{"compound": "triclinic C4H9N3O6", "space_group": "P1, triclinic", "method": "r2SCAN+rVV10", "mean atoms-in-molecules (AIM) charge on C [e]": 0.90, "mean atoms-in-molecules (AIM) charge on H [e]": 0.39, "mean atoms-in-molecules (AIM) charge on O [e]": -0.91, "mean atoms-in-molecules (AIM) charge on N [e]": -0.54}
{"compound": "monoclinic Au2CoLa8", "space_group": "C2/m, monoclinic", "method": "r²SCAN", "mean atoms-in-molecules (AIM) charge on La [e]": 0.74, "mean atoms-in-molecules (AIM) charge on Co [e]": -1.78, "mean atoms-in-molecules (AIM) charge on Au [e]": -2.07}